First-principles data

Th$_{2}$Ti$_{2}$Cu$_{2}$O (space group I4/mmm) by r²SCAN (remark: the magnetic order is undecided) => net spin moment 0.04 Bohr magnetons per atom
CaZnHf$_{2}$O$_{6}$ (space group R$\bar{3}$) by r²SCAN => net spin moment 0.00 Bohr magnetons per atom
Ti$_{2}$NbC$_{3}$ (space group Pnma) by r²SCAN => net spin moment 0.00 Bohr magnetons per atom
AgAu$_{8}$In$_{2}$ (space group Immm) by r²SCAN => net spin moment 0.00 Bohr magnetons per atom
BaCuAlSi$_{2}$S$_{7}$ (space group P6$_{1}$) by r²SCAN => net spin moment 0.00 Bohr magnetons per atom
ZnMnO$_{2}$ (space group Pna2$_{1}$) by r²SCAN => net spin moment 0.00 Bohr magnetons per atom
Mo$_{3}$N$_{2}$ (space group R$\bar{3}$m) by rev-vdW-DF2 => net spin moment 0.00 Bohr magnetons per atom